Computed values

| compound | system | functional | remark | Sc(film)–V(electrode) contacts per unit interface area [per nm²] | min. contact length (film Sc to electrode V) [Å] | average Sc(film)–V(electrode) contact distance [Å] |
|---|---|---|---|---|---|---|
| wurtzite-phase Al0.75Sc0.25N(0001) layer between two vanadium (110) contacts held at the same potential | 8 cation planes thick, ordered alloy with zigzag chains of the rarer cation, bcc V strained to fit the film, single domain, at the interface that the polarization points toward | r²SCAN+rVV10 | not checked against measurements; the electrode is strained by up to 5.3%; an interface reacted | 13.9 | 2.75 | 3.26 |